Computed values

At the DFT-PBEsol level, Pb₂CdSeTe₂ (C2/m, monoclinic) shows a volume of 29.7 Å³/atom.